| Compound | System | Functional | Remark | Result |
|---|---|---|---|---|
| the aqueous cleavage of the Ge-O bond of Ge(OH)3-OSiH3 (a cluster model of SiGe's oxide) by HBr | 3 further explicit waters, etchant at 1 mol/L, its parts already together, associative path | ωB97M-V/SMD//B3LYP-D4 | this method missed its lab check; in ωB97M-V/SMD it lies below a neighboring minimum, so is no barrier from that side | ΔG_TS1 vs. isolated reactants (Ge–Br bond making plus 2 H transfers, T = 25 °C) 39.1 kJ/mol |
| first transition state in the aqueous cleavage of the Ge-Ge bond of GeH2(OH)-GeH3 (a cluster model of germanium) by water | 3 further explicit waters, in pure water, direct path with no adduct; at this point: Ge-O forms, Ge-Ge breaks and H transfer | ωB97M-V/SMD//B3LYP-D4 | - | bond order (Wiberg) of the Ge–Ge linkage to the departing fragment 0.14; partial charge on the central Ge from IAO population analysis 1.14 e; partial charge on the leaving germanium from intrinsic atomic orbital analysis -0.40 e; Wiberg index of the developing Ge···O bond 0.68 |
| gas-phase conversion of RhCl(CO)2 to Rh(HCOO)(CO)2 via protonolysis by HCOOH with release of HCl | - | ωB97X-D3(BJ) | - | ΔSr(T = 298 K, P = 1 bar) -42.4 J/(mol K); ZPE correction to ΔH_rxn -9.5 kJ/mol |
| acetic acid adsorbed on bare TiN(111), ending in Ti | coverage 1.08 per nm², reacted: split into C2H3O2 (on Ti) and H (on Ti), 1 O-H bond opened | vdW-DF2 | the same calculation in r2SCAN+rVV10 missed its lab check; other products may be lower | reactive adsorption energy relative to the gas-phase molecule (negative = exothermic) -4.90 eV |